First-principles data

We ran r²SCAN on VCoSb (space group F-43m) and found that its net magnetic moment is 0.3 μB per atom. In experiments on it, the saturation moment per atom is 0.06 μB (C1_b half-Heusler).
We ran r²SCAN on Mn2CoP2 (space group P-4m2) and found that its net magnetic moment is 0.0 μB per atom.
When Rb2LiAlF6 (space group P-3m1) is calculated with r²SCAN, the net magnetic moment is 0.0 μB per atom.
When FeCoP (space group P4/nmm) is calculated with PBE, the net magnetic moment is 0.6 μB per atom.
When CaTh2Ti2N6 (space group I4/mmm) is calculated with r²SCAN, the net magnetic moment is 0.0 μB per atom.
When YInSnCl6 (space group Pna21) is calculated with r²SCAN, the net magnetic moment is 0.0 μB per atom.
When LiAlS2 (space group I-42d) is calculated with HSEsol, the net magnetic moment is 0.0 μB per atom.
When Cu2ZnGeSe4 (space group P-42c) is calculated with r²SCAN, the net magnetic moment is 0.0 μB per atom.
We ran r2SCAN+rVV10 on Rb2AgInBr6 (space group P21/c) and found that its net magnetic moment is 0.0 μB per atom.
When Sc2InCl2F5 (space group Amm2) is calculated with r2SCAN+rVV10, the net magnetic moment is 0.0 μB per atom.
We ran r2SCAN+U on Cs2KVF6 (space group Fm-3m) (remark: the magnetic order is undecided) and found that its net magnetic moment is 0.2 μB per atom.
We ran PBE on CsCl (space group P63/mmc) and found that its net magnetic moment is 0.0 μB per atom.
We ran PBE on Ti2AsTe2 (space group R-3m) and found that its net magnetic moment is 0.0 μB per atom.
We ran r²SCAN on Pd2PbSn3 (space group P-4m2) and found that its net magnetic moment is 0.0 μB per atom.
We ran PBE on K2MnO2 (space group Ibam) and found that its net magnetic moment is 0.0 μB per atom.
We ran r²SCAN on LaAuSn (space group P63/mmc) and found that its net magnetic moment is 0.0 μB per atom.